| formula | space group | case | functional | remark | result |
|---|---|---|---|---|---|
| ordered WS1.5Te0.5 | P2/m | - | r²SCAN+D3(BJ)-ATM+SOC | - | mean electron mass 0.57 electron masses |
| Sr2UCu2S5 | C2/m | (010) surface, 3.9 Å film | MACE-MPA-0 (machine-learned potential) | - | surface energy 0.5 J/m² |
| Ta2V3Co | R-3m | - | PBEsol | - | density of states within about 0.4 eV of the Fermi level 1.080 states/eV per atom |
| CsLi2Sb (100) surface | Pmmn | 19.1 Å thick | r²SCAN-L | doubtful: it includes the strain energy of another functional's geometry | surface energy 0.5 J/m² |
| Rb2CaCl2I2 (100) surface | I4/mmm | 5.3 Å thick | HSE06 | - | computed smallest direct gap 4.960 eV |
| USAs | P4/nmm | point defect As_i[0], 24-atom supercell, referenced to the pure elements | rVV10 | doubtful: it includes the strain energy of another functional's geometry | defect formation energy 3.7 eV |
| BaIrP | Cmce | (110) surface, 9.1 Å film | HSE06 | doubtful: it includes the strain energy of another functional's geometry | surface energy 0.9 J/m² |
| TiNbSi4 (100) surface | C2/m | 6.8 Å thick | HSE06 | - | computed band gap 0.0 eV |
| Pb2CdS3 | Imm2 | point defect Se_S (4-fold site), site fraction 1/15 | HSE06 | doubtful: it includes the strain energy of another functional's geometry | substitution energy 0.0 eV |
| Ag5Cu2 | R-3m | - | r²SCAN+SOC | - | density of states within about 0.2 eV of the Fermi level 0.267 states/eV per atom |
| TaNb2Mo5 | I4/mmm | - | LDA | - | computed band gap 0.0 eV |
| RaI4 | P-1 | - | HSE06 | - | computed band gap 2.3 eV |